Computed values

triclinic RbAg$_3$Br$_6$ (space group P1, #1), neutral V$_\text{Br}$ (site 1 of 6), 30-atom cell, from the pure elements by SOGGA11 (remark: doubtful: it includes the strain energy of another functional's geometry) → formation energy -0.27 eV
tetragonal ordered Cs$_{1.5}$Rb$_{0.5}$S (space group P$\bar{4}$m2, #115), neutral V$_\text{S}$, 24-atom cell, from the pure elements by r²SCAN+D3(BJ) → formation energy 4.42 eV
triclinic In$_3$Ga$_3$AlAs$_7$ (space group P1, #1), neutral As$_\text{In}$ (site 2 of 3), 28-atom cell, from the pure elements by PET-OMAD-S (machine-learned potential) → formation energy 1.49 eV
ReMo₃S₆Te₂ (space group Pmm2, no. 25), Teᵢ (q = 0) defect, 24-atom cell, from the pure elements by MACE-MPA-0 (machine-learned potential) (remark: doubtful: it includes the strain energy of another functional's geometry) → formation energy 3.81 eV
ceria (CeO$_2$), neutral V$_\text{Ce}$, 48-atom cell, O-rich by r2SCAN (remark: doubtful: it includes the strain energy of another functional's geometry) → formation energy 6.97 eV
tetragonal La$_2$Pd$_4$Zn$_3$In (space group P$\bar{4}$m2, #115), neutral V$_\text{La}$, 30-atom cell, from the pure elements by TM (remark: doubtful: it includes the strain energy of another functional's geometry) → formation energy 4.28 eV
triclinic In$_5$AlAs$_2$Sb$_4$ (space group P1, #1), neutral As$_\text{Sb}$ (site 4 of 4), 36-atom cell, from the pure elements by optB88-vdW (remark: doubtful: it includes the strain energy of another functional's geometry) → formation energy -0.42 eV
hexagonal Y$_2$CN$_2$O$_2$ (space group P6$_3$/mmc, #194), neutral V$_\text{C}$, 42-atom cell, from the pure elements by PBEsol → formation energy 3.48 eV
trigonal Pd$_3$Au$_4$AgSn$_8$ (space group P$\bar{3}$m1, #164), neutral Ag$_\text{Au}$ (next to 1 Ag, 1 Pd and 6 Sn), 48-atom cell, from the pure elements by PBEsol → formation energy 0.48 eV
Zn3Al2O6 (space group R3m), neutral Zn vacancy (site 1 of 3), 44-atom cell, from the pure elements by r2SCAN → formation energy 6.08 eV
orthorhombic ScTiN (space group Pnma, #62), neutral V$_\text{Ti}$, 24-atom cell, from the pure elements by MACE-MPA-0 (machine-learned potential) → formation energy 2.34 eV
orthorhombic Hf$_2$Zr$_2$Al$_3$ (space group Cmmm, #65), neutral Hf$_\text{Al}$ (site 1 of 2), 28-atom cell, from the pure elements by vdW-DF3-opt1 (remark: doubtful: it includes the strain energy of another functional's geometry) → formation energy 1.98 eV
Tl2BiAsTe4 (space group P2/m), neutral O interstitial, 32-atom cell, from the pure elements by MACE-MPA-0 (machine-learned potential) (remark: doubtful: the cell's symmetry or starting geometry may have kept it from a lower structure) → formation energy -0.73 eV
orthorhombic Zn$_3$S$_2$Te (space group Imm2, #44), neutral V$_\text{Zn}$ (next to 3 S and 1 Te), 30-atom cell, from the pure elements by PBEsol → formation energy 2.81 eV
ThCs₂Br₅I (space group I4mm, no. 107), Hᵢ (q = 0) defect, 36-atom cell, from the pure elements by PBEsol → formation energy 2.25 eV
hexagonal MgZr$_3$C$_2$ (space group P6$_3$/mmc, #194), neutral Mg$_\text{Zr}$ (6-fold site), 36-atom cell, from the pure elements by PET-MAD-S 1.6 (machine-learned potential) → formation energy 2.84 eV